{"compound": "Ag₂AlGaO₄", "space_group": "Pc", "method": "DFT-r2SCAN", "remark": "doubtful: it includes the strain energy of another functional's geometry", "formation energy [eV per atom]": -1.74}